DFT results

compound; functional; E(²E_g) [eV]; ⁴T_2 absorption–emission Stokes shift [eV]; emission photon energy [eV]
Rb2SiF6:Mn⁴⁺; our DFT code and PySCF (periodic CASCI); 1.821; 0.430; 1.821